Computed values

Q: What does PBEsol give for GaBP₂ in P4̄m2 (ε_biax = -1.2% in the (110) plane)?
A: The E(ε) − E(0) is 3.257 meV atom⁻¹ and the mean in-plane normal stress in the tension-positive convention is -2.805 GPa.